DFT results

Formula & Case & Theory & Remark & Result \\
\hline
V_O in a-InGaZnO$_{4}$ & simulation cell of 168 atoms, sample ID 6 & DD-PBE0 & a learned potential made the glass; not checked against measurements & +2/0 transition level depth below the conduction band edge, from the global-minimum site of each charge state 0.14 eV \\
oxygen vacancy in amorphous In–Zn–O (In:Zn = 1:1) & simulation cell of 162 atoms, sample ID 5 & HSE06 & a learned potential made the glass; not checked against measurements; the RPA puts such levels lower in energy; corrected for the glass's own relaxation & +2/0 transition level depth below the conduction band edge, from the global-minimum site of each charge state -0.47 eV \\
O$_{2}$ molecule at an interstitial site in amorphous InGaZnO with an In:Ga:Zn ratio of 5:1:3 & void-adjacent site average & HSE06 & a learned potential made the glass; not checked against measurements, and a related check on crystals missed & trap depth E$_{c}$ − E$_{t}$ (0/−) 0.48 eV; trap depth E$_{c}$ − E$_{t}$ (−/2−) 0.11 eV \\
an interstitial O2 molecule in amorphous In-Ga-Zn oxide (In:Ga:Zn = 2:3:1) & at a site beside a void where it rests at charge 0 as a triplet O2 molecule, with O bonded to no metal, and O bonded to no metal & HSE06 (relaxed in HSE06) & a learned potential made the glass; not checked against measurements, and a related check on crystals missed; one site in one model & trap depth E$_{c}$ − E$_{t}$ (0/2−) 0.40 eV; trap depth E$_{c}$ − E$_{t}$ (0/−) 0.39 eV; trap depth E$_{c}$ − E$_{t}$ (−/2−) 0.41 eV \\
N occupying the oxygen site in amorphous 1:1:4 In-Ga-Zn oxide & first shell of the O site before the defect is introduced: Ga at 1.82 Å, Zn at 1.89 and 1.92 Å & r2SCAN & a learned potential made the glass; not checked against measurements, and a related check on crystals missed; a single hole may be bound too weakly; one site in one model; the holes would rather be in the valence band & donor ionization energy (+/0) 1.57 eV; trap level E$_{t}$ − E$_{v}$ (+/0) -0.32 eV \\
interstitial O in amorphous Ga-Zn oxide (Ga:Zn = 1:5) & at a site where it rests at charge 0 as a peroxide ion, with O bonded to Zn at 2.03 Å, Zn at 2.04 Å, and O bonded to Zn at 1.90 Å, Zn at 2.16 Å & DD-PBE0 & a learned potential made the glass; not checked against measurements, and a related check on crystals missed; a single hole may be bound too weakly; one site in one model & trap depth E$_{c}$ − E$_{t}$ (0/−) 1.74 eV; trap depth E$_{c}$ − E$_{t}$ (−/2−) 1.91 eV; acceptor ionization energy (0/−) 1.87 eV; trap level E$_{t}$ − E$_{v}$ (−/2−) 1.69 eV \\
interstitial oxygen in amorphous indium zinc oxide (In:Zn = 1:3) & peroxo species when q = 0, r(O–Zn) = 1.98, 2.04, 2.42 Å and, for the partner atom, r(O′–Zn) = 1.98, 2.04 Å & HSE06 (relaxed in HSE06) & a learned potential made the glass; not checked against measurements, and a related check on crystals missed; one site in one model & trap depth E$_{c}$ − E$_{t}$ (0/−) -0.18 eV; trap depth E$_{c}$ − E$_{t}$ (−/2−) 0.95 eV; trap level E$_{t}$ − E$_{v}$ (0/2−) 1.75 eV; acceptor ionization energy (0/−) 2.32 eV; trap level E$_{t}$ − E$_{v}$ (−/2−) 1.18 eV \\
O$_{2}$ molecule at an interstitial site in amorphous InGaZnO with an In:Ga:Zn ratio of 4:1:1 & void-adjacent site average & HSE06 (relaxed in HSE06) & a learned potential made the glass; not checked against measurements, and a related check on crystals missed & trap depth E$_{c}$ − E$_{t}$ (0/2−) 0.49 eV; trap depth E$_{c}$ − E$_{t}$ (0/−) 0.60 eV; trap depth E$_{c}$ − E$_{t}$ (−/2−) 0.39 eV \\
F occupying the oxygen site in amorphous 3:1:1 In-Ga-Zn oxide & at the oxygen site bound to zinc at 2.00 and 2.06 Å and to indium at 2.12 and 2.21 Å prior to defect formation & r2SCAN & a learned potential made the glass; not checked against measurements; one site in one model; in a larger cell the conduction band may take its electrons & trap depth E$_{c}$ − E$_{t}$ (+/−) -0.96 eV \\
substitutional N on the O site in amorphous In-Zn-O (In:Zn = 1:2) & mean of the values at the individual sites & DD-PBE0 & a learned potential made the glass; not checked against measurements, and a related check on crystals missed & trap depth E$_{c}$ − E$_{t}$ (+/−) 0.79 eV; trap level E$_{t}$ − E$_{v}$ (+/−) 1.95 eV \\
oxygen vacancy in amorphous In–Ga–O (In:Ga = 2:1) & simulation cell of 180 atoms, sample ID 1 & r2SCAN & a learned potential made the glass; not checked against measurements; the RPA puts such levels lower in energy & +2/0 transition level depth below the conduction band edge, from the global-minimum site of each charge state -0.69 eV \\
substitutional Pt on the N site (Pt_N) in freestanding monolayer h-BN & - & r2SCAN+rVV10 & the conduction band edge is a weakly bound state; such values missed their lab check & donor ionization energy (+/0) 3.71 eV; trap depth E$_{c}$ − E$_{t}$ (0/−) 0.65 eV \\
O vacancy in amorphous In–Ga–Zn–O with a cation ratio In:Ga:Zn of 1:4:1 & simulation cell of 174 atoms, sample ID 2 & HISS & a learned potential made the glass; not checked against measurements & +2/0 transition level depth below the conduction band edge, from the global-minimum site of each charge state 0.40 eV \\
O$_{2}$ molecule at an interstitial site in amorphous InGaZnO with an In:Ga:Zn ratio of 1:2:1 & at the edge of a void, where it stays an S = 1 O$_{2}$ molecule at net charge 0, neither O attached to a metal atom & HISS & a learned potential made the glass; not checked against measurements, and a related check on crystals missed; one site in one model & trap depth E$_{c}$ − E$_{t}$ (0/2−) 0.98 eV; trap depth E$_{c}$ − E$_{t}$ (0/−) 1.19 eV; trap depth E$_{c}$ − E$_{t}$ (−/2−) 0.76 eV \\
interstitial oxygen in amorphous indium zinc oxide (In:Zn = 2:1) & site hosting a peroxide anion at net defect charge 0, cation–O distances 2.08 Å (Zn), 2.18 and 2.44 Å (both In) for one atom, 2.26 and 2.27 Å (both In) for the other & HISS & a learned potential made the glass; not checked against measurements, and a related check on crystals missed; one site in one model; includes a lasting rearrangement of the glass & trap depth E$_{c}$ − E$_{t}$ (0/2−) 1.25 eV; trap level E$_{t}$ − E$_{v}$ (0/2−) 1.58 eV \\
N occupying the oxygen site in amorphous 2:1:3 In-Ga-Zn oxide & O site, first-shell In at 2.19, 2.22, 2.23 and 2.25 Å in the undefected cell & HSE06 (relaxed in HSE06) & a learned potential made the glass; not checked against measurements, and a related check on crystals missed; the RPA puts such levels lower in energy; one site in one model & trap depth E$_{c}$ − E$_{t}$ (+/−) 0.79 eV \\
O$_{2}$ as a molecular interstitial in an amorphous oxide with cation composition In:Ga = 1:5 & at the edge of a void, where it stays an S = 1 O$_{2}$ molecule at net charge 0, neither O attached to a metal atom & HSE06 (relaxed in HSE06) & a learned potential made the glass; not checked against measurements, and a related check on crystals missed; one site in one model & trap depth E$_{c}$ − E$_{t}$ (0/2−) 0.75 eV; trap depth E$_{c}$ − E$_{t}$ (0/−) 0.90 eV; trap depth E$_{c}$ − E$_{t}$ (−/2−) 0.61 eV \\